DFT results

* Al1 Ga2 In3 N6 (P31m), (10-10) face, 5.1 Å film: r2SCAN ionization potential 5.40 eV
* Ru4Ge3Si (R3), Al substituting for Si, 1 in 4: MACE-MPA-0 (machine-learned potential) energy of substitution -0.12 eV
* GeSi5N8 (Pm), Se substituting for N (site 7 of 8), 1 in 16: PBEsol energy of substitution 6.01 eV
* Al5 Cu4 Fe1 (P4/mmm): PBEsol B0 143 GPa
* Mo1 Si8 W3 (P2/m), neutral V(Si) center (site 1 of 4), 24-atom cell, from the pure elements: MACE-MPA-0 (machine-learned potential) formation enthalpy 1.95 eV
* Sr2ZrSnO6 (C2/m): MACE-MPA-0+D3(BJ) (machine-learned potential) volume per atom 13.8 Å^3/atom
* antimony phosphate (P2₁/m), (010) face, 7.3 Å film: r2SCAN conduction band minimum below the vacuum level 2.76 eV
* Cl3 Cs2 Hg1 I3 Pd1 (Fmm2): revTPSS (remark: doubtful: it includes the strain energy of another functional's geometry) E_f -1.02 eV/atom
* Mo1 Si6 W2 (C2/m), (100) face, 11.8 Å film: PBE WF 4.75 eV
* NaBiCl4 (C2/m): LDA B0 22 GPa
* matlockite-type BaFCl (P4/nmm): PBE0@PBE calculated E_gap 7.66 eV
* C1 N2 Ti3 (C2/m), (100) face, 13.5 Å film: r2SCAN near-Fermi-level density of states (DOS, window half-width ≈ 0.2 eV) 0.337 states/eV per atom
* β-Si3N4 (P63/m), neutral N vacancy (site 1 of 2), 28-atom cell: LDA (remark: doubtful) net magnetic moment of the simulation cell (spin only) 0.264 μ_B, largest atomic spin magnetic moment 0.088 μ_B
* Ga1 Ni2 Sb1 (Pmn2₁), (100) face, 7.3 Å film: PBE WF 4.52 eV
* orthorhombic palladium monosilicide: AM05 (remark: doubtful: it includes the strain energy of another functional's geometry) E_f -0.63 eV/atom [experiment: formation enthalpy -57.8 kJ/mol]
* Ge2 Pd1 Si3 W3 (Fmm2): PBE avg. distance from Pd to its 10 NNs 2.710 angstrom
* delafossite PdCoO₂ (R-3m): PBEsol E_f -0.92 eV/atom
* Al4 Mg1 O8 Zn1 (F-43m): MACE-MPA-0 (machine-learned potential) E_f -2.96 eV/atom
* L12 Pd3Fe (Pm-3m), (111) surface, 6.6 Å film: PBEsol largest atomic spin magnetic moment 3.284 μ_B
* magnesium telluride (I4/mmm), Ga(Mg) center, under +1.5% of biaxial strain in the (001) plane, 1 in 16: PBEsol lattice parameter a 4.239 angstrom, c 5.858 angstrom, average nearest-neighbor distance at the 6-coordinate dopant site 2.953 angstrom, relative change in mean atomic volume -0.066 %
* WRuO4 (Cmmm): PET-MAD-S 1.6 (machine-learned potential) volume per atom 10.9 Å^3/atom
* Hf1 S5 Se1 Sn2 (P3m1): HSE06 calculated max. energy gap near EF 1.360 eV, calculated ε(lowest unoccupied) − ε(highest occupied) 1.360 eV
* C2 Si1 Sn1 (R3m), (11-20) face, 6.7 Å film: HSE06@PBE ionization potential 5.43 eV
* Pd1 Pt3 S3 Te1 (Pm): PET-OMat-S (machine-learned potential) B0 100 GPa
* WReS4 (C2/m): r2SCAN+D3(BJ) average interlayer spacing 6.149 angstrom
* pyrite-type palladium diselenide, (110) face, 4.4 Å film: LDA near-Fermi-level density of states (DOS, window half-width ≈ 0.2 eV) 0.627 states/eV per atom
* BaHCl, (100) film, about 9 Å thick: RPBE calculated smallest direct gap 3.823 eV
* C1 N2 Ti2 Zr1 (I4mm), (110) face, 8.7 Å film: PBEsol WF 2.93 eV
* Co1 Hf1 Si1 (F-43m), (110) face, 4.1 Å film: r2SCAN+rVV10 near-Fermi-level density of states (DOS, window half-width ≈ 0.2 eV) 0.836 states/eV per atom, spin polarization near EF 10.87 %, largest atomic spin magnetic moment 0.097 μ_B
* Ge7 Sn1 (P3m1), neutral V(Sn) center, 32-atom cell: PBEsol avg. 1NN radial relaxation around the defect (+ outward, − inward) -0.543 angstrom, maximum displacement of a host atom from its unrelaxed position 0.637 angstrom
* As1 P1 Ta2 (Imm2), (010) face, 6.7 Å film: optB88-vdW WF 4.92 eV
* Ge4 Se1 Te3, Sb(Te) center (site 2 of 2) in a sheet, 16.7% Sb: HSEsol (remark: doubtful) WF 4.52 eV